Simulation summary

crystal	space group	case	method	volume per atom [Å³/atom]
NiAl₆	R3̄m	-2.4% biaxial strain in the (0001) plane	SevenNet-l3i5 (machine-learned potential)	14.9
Ta5NbC3	Cm	-2% biaxial strain in the (100) plane	DFT (PBEsol)	13.3
CdCr₂Te₄	Fd3̄m	-	SevenNet-l3i5 (machine-learned potential)	28.9
FeCoPdCu	Pmmm	-	DFT (PBEsol)	12.1